1. AuPS2 (Pm), at 600 K: r2SCAN+rVV10 lattice thermal conductivity κ$_{L}$ 4.5 W m⁻¹ K⁻¹, phonon thermal conductivity of the isotopically pure crystal 4.5 W m⁻¹ K⁻¹, lattice thermal conductivity of a polycrystal with 100 nm grains 3.7 W m⁻¹ K⁻¹, lattice thermal diffusivity (D$_{lat}$) 2.5 mm²/s, volumetric specific heat at constant volume 1.82 MJ/(m³ K), heat-capacity-weighted relative anharmonic linewidth (% of phonon frequency) 4.5